Calculated properties

crystal; system; method; remark; result
O in place of one Si atom 4.5 Å below the Si-terminated hexagonal MoSi2(10-11) surface; O relaxes off the site; RPBE on rescaled rev-vdW-DF2 geometries; the same calculation in rev-vdW-DF2 missed its lab check on pure metals; formation energy of substitutional O on the Si site relative to H2O(g) − H2(g) and Si(s) 3.44 eV
Mg in place of one Si atom 3.1 Å below the Si-terminated C54-TiSi2(111) surface; axes a < b < c; r2SCAN+rVV10 on rescaled rev-vdW-DF2 geometries; "the same calculation in rev-vdW-DF2 missed its lab check on pure metals; the clean surface is partly reconstructed"; "ΔE_sub (Mg from Mg(s), Si to Si(s)) 1.16 eV; ΔE_seg (this site minus the equivalent site at 4.4 Å depth) -0.22 eV"